Simulation summary

With r²SCAN, we obtain for Fe$_2$Co$_5$Si [Pbam] a formation energy per atom of -0.17 eV per atom.